formula, space group, case, method, remark, E_bind (single H interstitial) [eV], relaxation volume of one H interstitial [Å³], change in total magnetic moment of the cell on adding one H atom [μB]
La2Ir2Si, C2/c, interstitial H, r2SCAN meta-GGA, -, 0.18, 6.6, 0.00
tetragonal Sc2NiAl8, #123, H in an interstitial position (H_{i}), r2SCAN meta-GGA, -, -0.49, 2.0, 0.00
Ni7PtSi8, P-1, interstitial H, r2SCAN meta-GGA, -, -1.01, 2.6, 0.00
hexagonal MoRu3, #187, H in an interstitial position (H_{i}), r2SCAN meta-GGA, -, 0.07, 1.9, 0.00
orthorhombic HfTaC, #62, H in an interstitial position (H_{i}), r2SCAN meta-GGA, -, 0.71, 1.4, 0.00
orthorhombic Pt7Ag3, #38, H in an interstitial position (H_{i}), r2SCAN meta-GGA, -, -0.16, 4.8, 0.00
orthorhombic NdNi4Cu, #65, H in an interstitial position (H_{i}), r2SCAN meta-GGA, 4f moments left out, 0.21, 2.7, -0.55
orthorhombic CsPd2Sn, #59, H in an interstitial position (H_{i}), r2SCAN meta-GGA, -, 0.09, 10.2, 0.00